- rhombohedral YCo12B6(10-11) surface in R-3m, terminated by Y over 2 Co and, on the other side, terminated by 2 Co over Co: DFT (r2SCAN) average surface energy of the two slab faces 2.55 J/m², average tensile surface stress (τ11 + τ22)/2 1.6 N/m
- L21 Ru2TiSi(100) surface, terminated by 2 Ru over TiSi and, on the other side, terminated by TiSi over 2 Ru: DFT (r2SCAN) average surface energy of the two slab faces 3.23 J/m², average tensile surface stress (τ11 + τ22)/2 4.2 N/m